Computed values

Task: estimate the PBEsol ΔSCF on r²SCAN+rVV10 geometries result for a surface Rh atom (bonded to 9 Rh, and to Cl and Al of the adsorbate; 0.1 Å above the adsorbate-free surface's top heavy atom; one of 2 alike) beside reacted AlCl3 (split into AlCl2 (on Rh) and Cl (on Rh)) on clean Rh(111) (surface concentration Γ = 1.01 nm⁻²) (remark: its lab check passed, but had no case like this; other products may be lower).
Answer: binding energy of the Rh 3d5/2 photoemission line (zero at the Fermi level, calibrated using one measured line) 306.87 eV and Rh 3d5/2 BE shift from the substrate signal -0.34 eV